Calculated properties

Calculations on one triplet O2 molecule in a-Na₂Si₂O₅ (most stable site in a single supercell, center 2.32 Å from the nearest unperturbed host atom, shortest guest–host distance d(O–Na) = 2.45 Å) with r2SCAN on r2SCAN+rVV10 geometries (remark: not checked against measurements; a learned potential made the glass; the search can miss sites where the gas takes an electron or reacts) yield a solution energy (from the free gas, negative if bound) of 0.24 eV.

With optB86b-vdW on r2SCAN geometries, we obtain for a substitutional Cr impurity (Cr_{Ta}) in Ta in Im3̄m, No. 229 (remark: not checked against measurements) a solution energy (against bulk Cr) of 0.42 eV.

With r2SCAN, we obtain for Zn substituting for C (Zn_{C}) in CTa₂ in P3̄m1, No. 164 (chemical potentials bounded by the elemental phases or spontaneous vacancy formation, competing compounds not considered) (remark: not checked against measurements) a solution energy (Ta-rich, Zn from bulk Zn) of 4.01 eV and a solution energy (C-rich, Zn from bulk Zn) of 6.21 eV.

With DD-PBE0 on r2SCAN geometries, we obtain for an extra Y atom in organosilicate glass (SiCOH) whose bridges are one-quarter CH₂ (charge +2, Fermi level at the gap centre, ⟨lowest-energy site⟩ averaged over the simulation cells) (remark: not checked against measurements; the glass is a bond-switching model) a solution energy (against a free Y atom) of -3.41 eV.

With PBEsol on rescaled r2SCAN geometries, we obtain for the bound Br–vacancy pair, with the vacancy on the N site, in NZr in Fm3̄m, No. 225 (Br adjacent to 6 Zr and 12 N, including the cost of creating the N vacancy, relative to gas-phase Br₂ and pure nitrogen) (remark: not checked against measurements) a solution energy (without zero-point energy) of 6.11 eV and a solution energy (with zero-point energy from r2SCAN) of 6.15 eV.

With PBEsol on r2SCAN geometries, we obtain for interstitial Li in amorphous TiSi₂O₆ (charge +1, Fermi level at the gap centre, ⟨lowest-energy site⟩ averaged over the simulation cells) (remark: not checked against measurements; a learned potential made the glass) a solution energy (against bulk Li) of -3.01 eV and a solution energy (against a free Li atom) of -4.69 eV.

With r2SCAN, we obtain for a substitutional Bi impurity at the Al site in Ta₂AlC in P6₃/mmc, hexagonal (remark: not checked against measurements; may not be converged with the cell's size) a solution energy (against bulk Bi and bulk Al) of 2.22 eV.

Calculations on Au substituting for Ti (Au_{Ti}) in Si₂Ti in Cmcm, No. 63 with PBEsol on r2SCAN geometries (remark: not checked against measurements) yield a solution energy (against bulk Au and bulk Ti) of 4.42 eV.

Calculations on one NH3 molecule in a-GeSe₂ (most stable site in a single supercell, center 2.62 Å from the nearest unperturbed host atom, shortest guest–host distance d(N–Ge) = 2.25 Å) with r2SCAN on r2SCAN+rVV10 geometries (remark: not checked against measurements; a learned potential made the glass) yield a solution energy (from the free gas, negative if bound) of -0.31 eV.

Calculations on B trapped at a vacancy of Ti in Ti2AlN in P63/mmc (B next to 4 Al and 5 Ti, one Al atom moved from its own site to a site of Ti, including the vacancy's formation, B taken from B2H6 with release of H2, removed Ti referred to the pure element) with r2SCAN (remark: not checked against measurements) yield a solution energy (without zero-point energy) of 4.34 eV and a solution energy (with zero-point energy) of 3.94 eV.

With RPBE on r2SCAN geometries, we obtain for Rh substituting for Al (Rh_{Al}) in Al₃Nb in I4/mmm, No. 139 (lowest-energy inequivalent site, rich limits bounded by the elemental phases or spontaneous vacancy formation, competing compounds not considered) (remark: not checked against measurements) a solution energy (Nb-rich, Rh from bulk Rh) of -0.62 eV and a solution energy (Al-rich, Rh from bulk Rh) of -0.06 eV.

With optB86b-vdW on r2SCAN geometries, we obtain for Li on Al's site in RhAl in Pm-3m (rich limits set by the pure elements or spontaneous vacancies, ignoring other compounds) (remark: not checked against measurements; may not be converged with the cell's size) a solution energy (Rh-rich, Li from bulk Li) of -1.61 eV and a solution energy (Al-rich, Li from bulk Li) of 0.12 eV.

With PBEsol on r2SCAN geometries, we obtain for Pt substituting for C (Pt_{C}) in CW in P6̄m2, No. 187 (remark: not checked against measurements) a solution energy (against bulk Pt and diamond) of 8.24 eV.

With r2SCAN, we obtain for Pd substituting for Ti (Pd_{Ti}) in RuTi in Pm3̄m, No. 221 (remark: not checked against measurements; may not be converged with the cell's size) a solution energy (against bulk Pd and bulk Ti) of 2.44 eV.

With RPBE on r2SCAN geometries, we obtain for interstitial Sn (Snᵢ) in RuSi in Pm3̄m, No. 221 (remark: not checked against measurements; it pushes an atom of Si off its site) a solution energy (against bulk Sn) of 7.82 eV.

Calculations on the bound O–vacancy pair, with the vacancy on the Mo site, in MoSi₂ in I4/mmm, No. 139 (O coordinated by 3 Si, vacancy formation energy included, O from H₂O releasing H₂, removed Mo referenced to elemental Mo) with r2SCAN+rVV10 on rescaled r2SCAN geometries (remark: not checked against measurements; vacancy energies converge slowly with the cell's size in this crystal) yield a solution energy (without zero-point energy) of 4.21 eV and a solution energy (with zero-point energy from r2SCAN) of 3.99 eV.